DFT results

Task: estimate the HISS result for a neutral Ru vacancy (site 1 of 2) in Ca2Ru2O7 [Imma] (44-atom cell).
Answer: total magnetic moment per cell 8 μB and maximum local spin moment 1.994 μB

Q: What does r2SCAN meta-GGA give for the point defect Nb(Zn) (site 2 of 4) in 8H-zinc monosulfide (1 in 24) (remark: doubtful: the moment doesn't fit the electron count, so bands are partly filled on this k-mesh)?
A: The total magnetic moment per cell is 1.5 μB and the maximum local spin moment is 0.926 μB.

Task: estimate the PET-OMat-S+D3(BJ) (machine-learned potential) result for BiSbSeTe2 [R3m, no. 160] (remark: without LO-TO splitting).
Answer: ω_max(Γ) 174 cm⁻¹

Q: What does v2-sregTM give for Zr4NiGa [I422]?
A: The DOS near EF (about ±0.4 eV) is 1.087 states/eV per atom.